| Formula | Symmetry | Theory | Remark | DOS within ~0.2 eV of EF [states/eV per atom] |
|---|---|---|---|---|
| lead gallium tin hydride (PbGaSnH) | No. 156 | PBE | doubtful | 0.173 |